1. InTi in Imma: PBEsol (remark: doubtful: the cell and its end members may not have kept one structure) enthalpy of mixing ΔH_mix with respect to pure P63/mmc titanium and P63/mmc indium -153.5 meV atom⁻¹